Simulation summary

amorphous In-Ga-Zn oxide (In:Ga:Zn = 3:1:2), In atom (bonded to 6 O at 2.11 to 2.26 Å), defect-free, quenched sample 7
functional: LAK on r²SCAN geometries
remark: such values missed their lab check, which had only other elements; a learned potential made the glass
¹¹⁵In NQCC (C_Q): 159 MHz

Rh(CO)2* → Rh(CO)* + CO* on Si-terminated RhSi(011) (MnP type, lattice parameters b < a < c)
functional: harmonic transition-state theory on optB88-vdW//rev-vdW-DF2
remark: the same calculation in rev-vdW-DF2 missed its lab check on barriers
log10 of the forward rate coefficient in s⁻¹ at 200 °C: 3.5
log10 of the forward rate coefficient in s⁻¹ at 300 °C: 5.1
log10 of the forward rate coefficient in s⁻¹ at 400 °C: 6.2
300 °C reverse rate constant per site at unit coverages, log10(k/s⁻¹): 10.2

Pb dissolved interstitially in low-k organosilicate glass (SiCOH) with two CH3 groups for every three Si, q = +2 e, Fermi level in mid-gap, arithmetic mean over the global-minimum sites of the cells
functional: DD-PBE0 on r²SCAN geometries
remark: not checked against measurements; the glass is a bond-switching model
solution energy relative to a free lead atom: -0.26 eV

BCl3 adsorbed on the Rh(211) surface
functional: optB88-vdW//rev-vdW-DF2
remark: the same calculation in rev-vdW-DF2 missed its lab check on binding energies
harmonic ΔG_ads at 200 °C, 10 Pa: -0.52 eV
harmonic ΔG_ads at 300 °C, 10 Pa: -0.27 eV
harmonic ΔG_ads at 400 °C, 10 Pa: -0.03 eV

Pd(OH) + O⁻ channel of DEA to gaseous PdO(OH)
functional: ωB97M-V//ωB97X-D3(BJ)
remark: not checked against measurements; unsure, as CCSD(T) disagrees
thermodynamic threshold energy at 0 K: 1.03 eV

CH3N(C)CH2* → CH3NC* + CH2* on Mo(110)
functional: rev-vdW-DF2
remark: not checked against measurements
ΔE_rxn (species adsorbed separately): -0.90 eV

IrF* → Ir* + F* on O-precovered Ir(111) (7.8 O/nm²), simulation cell of 1.03 nm² in the surface plane
functional: RPBE//rev-vdW-DF2
remark: this method puts whole depositions too far uphill
ΔE_rxn (species adsorbed separately): 0.16 eV

TiN(111), with a full layer of O in the places of the next N, and H on one O in three, bis(cyclopentadienyl)dihydridomolybdenum adsorbed, 0.93 nm² cell
functional: transition-state theory on optB88-vdW//r²SCAN+rVV10
remark: not checked against measurements
Arrhenius parameter E_a of molecular desorption at 250 °C: 1.05 eV
log10 of the first-order rate constant for molecular desorption in s⁻¹ at 150 °C: 5.0
log10 of the first-order rate constant for molecular desorption in s⁻¹ at 250 °C: 7.4
log10 of the first-order rate constant for molecular desorption in s⁻¹ at 350 °C: 9.0
log10 of the first-order rate constant for molecular desorption in s⁻¹ at 450 °C: 10.1

the gas-phase ion-pair formation e⁻ + ZnH(vinyl) → ZnH⁺ + C2H3⁻ + e⁻
functional: B2GP-PLYP-D3(BJ)//ωB97X-D3(BJ)
remark: not checked against measurements
thermodynamic threshold energy at 0 K: 10.72 eV

amorphous InGaZnO4 with a low mass density of 5.24 g cm⁻³, H atom (neighbours Ga at 1.63 Å (which has 3 O), Zn at 1.81 Å (3 O); nearest O at 2.84 and 2.85 Å) at an O vacancy holding two H (charge +2; as one H on metal and a hydroxyl; the missing O was bonded to 1 In, 1 Ga and 1 Zn; nearest metals Ga at 1.6 Å, Zn at 2.0 Å, Zn at 3.0 Å, In at 3.0 Å and In at 3.6 Å)
functional: LAK on r²SCAN geometries
remark: such values missed their lab check, which had only other elements; a learned potential made the glass
nuclear quadrupole coupling constant C_Q of ²H: 0.075 MHz
asymmetry parameter η of the electric field gradient tensor: 0.20

reaction Al(iPr-amd)(C2H5)* → Al(iPr-amd)* + C2H5* on Al-terminated θ-CuAl2(001), iPr-amd: N,N'-diisopropylacetamidinate
functional: rev-vdW-DF2
remark: this method missed its lab check; the saddle has no imaginary mode on a rigid slab
forward activation barrier from the adsorbed reactant: 0.79 eV

an extra Mo atom in amorphous Zn2SiO4, charge +3, Fermi level at mid-gap, mean over cells' lowest sites
functional: DD-PBE0 on r²SCAN geometries
remark: not checked against measurements; a learned potential made the glass
solution energy relative to a free molybdenum atom: -6.65 eV